Computed values

At the r²SCAN+U+rVV10 level, monoclinic FeWCl6 (C2/c, no. 15) shows a largest atomic moment of 3.58 μB, a magnetisation of 0.00 T and a lead of parallel spins over the best other order of -8 meV per magnetic atom.